## hexagonal Ir2 La3 Pt1 Sn3 [No. 189]
PET-OMAD-S (machine-learned potential) results
modulus of rigidity (Hill average): 38.75 GPa
aggregate Young's modulus Y (VRH): 103.7 GPa
stiffness matrix element C11: 154.3 GPa
stiffness matrix element C12: 78.95 GPa
stiffness matrix element C13: 85.25 GPa
stiffness matrix element C33: 155.1 GPa

## orthorhombic As1 In2 Sb1 [No. 26], O$_\text{i}$[0], 32 atoms per supercell
DFT (r2SCAN) results
calculated energy gap between occupied and unoccupied states: 0.109 eV

## Ir1 Nb2 Pd1, thin film exposing the (110) face, roughly 8 Å in thickness, outermost Nb sites occupied by Ta
DFT (PBEsol) results
work function: 4.43 eV

## β-GaS [P63/mmc], Mn substituting for Ga, 1 in 16
TASK results
total magnetic moment per cell: 4 μ_B
largest on-site spin moment: 4.115 μ_B

## monoclinic Al3 As1 P2 [No. 6], V$_\text{As}$[0] (site 1 of 2), 48 atoms per supercell
DFT (r2SCAN) results
calculated maximum bandgap in the neighbourhood of the Fermi energy: 0.957 eV
calculated energy gap between occupied and unoccupied states: 0.451 eV

## monoclinic Ag5 Ir1 Sc6 [No. 12], Sc$_\text{Ag}$[0] (site 2 of 3), 36 atoms per supercell
DFT (r2SCAN) results
average outward displacement of the defect's nearest neighbors: -0.002 Å
maximum host-atom displacement: 0.188 Å

## monoclinic Ba3 F3 N1 (010) surface [No. 11], 8.0 Å thick layer
DFT (r2SCAN) results
specific surface energy: 0.54 J/m2

## monoclinic KAuI$_{4}$ (potassium tetraiodoaurate) [No. 14], (001) slab, 13.5 Å thick layer
hybrid DFT (HSE06) results
calculated minimum direct band gap: 1.349 eV

## monoclinic Al7 Ti1 [No. 12], Ti$_\text{i}$[0], in the aluminum-rich limit, using a cell of 32 atoms
SCAN+rVV10 results
remark: doubtful: it includes the strain energy of another functional's geometry
defect formation enthalpy ΔH$_{f}$: 2.51 eV

## IrPd2Sn4 [R-3m], (10-11) surface, 10.8 Å film
r2SCAN+SOC results
density of states N(E) averaged over approximately E$_{F}$ ± 0.2 eV: 0.485 states/eV per atom

## tetragonal F1 Nd1 S1 (001) surface [No. 129], 6.8 Å thick layer
HISS results
net magnetization: 1.00 μB per atom

## hexagonal Al1 Ga1 N2 Ti4 [No. 187], V$_\text{Al}$[0], 32 atoms per supercell
DFT (r2SCAN) results
average outward displacement of the defect's nearest neighbors: -0.011 Å
maximum host-atom displacement: 0.051 Å

## orthorhombic BaNb$_{2}$O$_{6}$ (barium metaniobate) [No. 55], Pb$_\text{Nb}$, 1 of 8 replaced
hybrid DFT (HSE06) results
remark: doubtful: the run may have ended in a false, metastable or unconverged electronic or spin state
calculated energy gap between occupied and unoccupied states: 0.000 eV

## In3GaTeSe2S [P2/m]
PET-MAD-S 1.6+D3(BJ) (machine-learned potential) results
average volume per atom: 28.8 Å³ per atom

## Mn2FeGa [Fm-3m]
SOGGA results
density of states N(E) averaged over approximately E$_{F}$ ± 0.2 eV: 0.924 states/eV per atom
Fermi velocity averaged over the Fermi surface: 1.532 10⁵ m/s
spin polarization around the Fermi energy: 54.57 %
largest on-site spin moment: 2.582 μ_B

## Zr4BTe4 [C2/m], Se substituting for Te (4-fold site), 1 in 12
PET-OMAD-S (machine-learned potential) results
substitutional energy: -0.75 eV

## InGaN2, (100) film, about 8 Å thick ({11-20} on the underlying hexagonal axes)
DFT (PBEsol) results
a-axis lattice constant: 5.467 Å
lattice constant b: 11.65 Å
⟨d$_{NN}$⟩: 1.965 Å
geometric thickness (center to center of the outermost atoms): 6.771 Å

## orthorhombic Mo1 Ta4 W3 [No. 47], V$_\text{W}$[0] (site 2 of 2), 32-atom supercell, elemental reference states
PET-OMat-S (machine-learned potential) results
defect formation enthalpy ΔH$_{f}$: 3.20 eV

## SnSi3CGe3 [Pmm2], neutral C vacancy, 32-atom cell, from the pure elements
DFT (PBEsol) results
defect formation enthalpy ΔH$_{f}$: -0.20 eV

## CsRb2BiF6 [R3]
DFT (PBEsol) results
a-axis lattice constant: 6.863 Å
length of lattice vector c: 17.20 Å

## monoclinic Ni2 O7 P1 V1 [No. 8], Pd$_\text{Ni}$, 1 of 6 replaced
DFT (PBEsol) results
remark: doubtful: a missing or small moment may come from starting with too little spin, or none
total magnetic moment per cell: 10 μ_B

## CuAl2-type iron digermanide, Os$_\text{Fe}$, 1 of 8 replaced
DFT (PBEsol) results
substitutional energy: 0.60 eV

## orthorhombic Ir1 Mo1 Si1 [No. 62], Al$_\text{Si}$, 1 of 8 replaced
DFT (r2SCAN) results
a-axis lattice constant: 6.297 Å
lattice constant b: 3.813 Å
length of lattice vector c: 7.107 Å
⟨d$_{NN}$⟩ (dopant site, 9-fold coordination): 2.576 Å
relative change in volume per atom: 0.750 %

## tetragonal As4 Ca2 Mg1 Pd3 [No. 115], Pt$_\text{Pd}$ (4-fold site), 1 of 12 replaced
HISS results
density of states N(E) averaged over approximately E$_{F}$ ± 0.4 eV: 0.279 states/eV per atom